ordered Hf0.5Ti2.5N2O3 (#8), Ge at the Ti position (site 2 of 5), 1 of 15 replaced / HSE06 / ΔE_sub 5.02 eV
Y5Ir3 (#193), Ca at the Y position (14-fold site), 1 of 20 replaced / r2SCAN+rVV10 / ΔE_sub 0.67 eV
Hf2ZrNbS8 (#156), Cl at the S position (site 1 of 8), 1 of 32 replaced / r2SCAN+D3(BJ) / ΔE_sub 0.00 eV
Hf5Si3 (#162), Pd at the Hf position (15-fold site), 1 of 30 replaced / SevenNet-0 (machine-learned potential) / ΔE_sub 0.69 eV
Zr2NbPt9 (#123), Fe at the Pt position (site 2 of 4), 1 of 18 replaced / MACE-MPA-0 (machine-learned potential) / ΔE_sub 1.17 eV
Mg4RhAg (P4/mmm), Zn substituting for Ag, 1 in 4 / PBEsol (remark: doubtful) / ΔE_sub 0.43 eV
Pb3O4 (#135), Nb at the Pb position (6-fold site), 1 of 12 replaced / r2SCAN / ΔE_sub -6.13 eV
SrPt3P (#12), Al at the Pt position (12-fold site), 1 of 18 replaced / r2SCAN / ΔE_sub 0.11 eV
La2Pd4AuSb3 (#21), Cu at the Pd position (site 2 of 3), 1 of 12 replaced / PET-OMAD-S (machine-learned potential) (remark: doubtful: it relaxed to a cell whose proportions differ from the given one's by over 8%) / ΔE_sub 0.69 eV
SrAl4O7 (C2/c), Sb substituting for Al (site 2 of 2), 1 in 16 / BEEF-vdW (remark: doubtful: it includes the strain energy of another functional's geometry) / ΔE_sub 5.61 eV
PbCd3Se3Te (#25), As at the Te position, 1 of 4 replaced / r2SCAN+SOC (remark: doubtful: it includes the strain energy of another functional's geometry) / ΔE_sub 1.51 eV
YCuBC (P4/nmm), Mn substituting for Cu, 1 in 8 / HSE06 (remark: doubtful: a missing or small moment may come from starting with too little spin, or none) / ΔE_sub 1.63 eV
HfSe3 (P21/m), Ru substituting for Se (site 3 of 3), 1 in 24 / LDA (remark: doubtful: it includes the strain energy of another functional's geometry) / ΔE_sub 3.41 eV
TaRuPd2 (P4/mmm), Zr substituting for Ta, 1 in 8 / PBEsol / ΔE_sub -0.71 eV
In2Ge2O7 (Fd-3m), Te substituting for Ge, 1 in 8 / HSE06 / ΔE_sub 3.75 eV
NaBaAgSnSe4 (#82), Ca at the Na position, 1 of 4 replaced / PBEsol / ΔE_sub -0.53 eV
NbMo3Se4Te4 (#156), Cr at the Mo position (next to 6 Se), 1 of 9 replaced / LDA (remark: doubtful: it includes the strain energy of another functional's geometry) / ΔE_sub 1.25 eV
YPt2Si (Pnma), Ge substituting for Si, 1 in 8 / r2SCAN / ΔE_sub 0.55 eV
Co3Pt2Pd2Ni (#115), In at the Pd position, 1 of 8 replaced / r2SCAN+rVV10 / ΔE_sub -0.09 eV
RbCl2 (#139), Se at the Cl position (6-fold site), 1 of 20 replaced / r2SCAN (remark: doubtful: the cell's symmetry or starting geometry may have kept it from a lower structure) / ΔE_sub 2.44 eV
YCr2O6 (P-31m), Ni substituting for Cr, 1 in 6 / r2SCAN / ΔE_sub 3.93 eV
SrLaY2Co (#10), Zr at the La position, 1 of 6 replaced / vdW-DF2 (remark: doubtful: it includes the strain energy of another functional's geometry) / ΔE_sub 0.72 eV
Sr3In7Ga4 (#2), Hg at the In position (5-fold site), 1 of 14 replaced / r2SCAN+SOC (remark: doubtful: it includes the strain energy of another functional's geometry) / ΔE_sub -0.11 eV
M'-YTaO4, Ir at the Ta position, 1 of 4 replaced / PBEsol / ΔE_sub 9.04 eV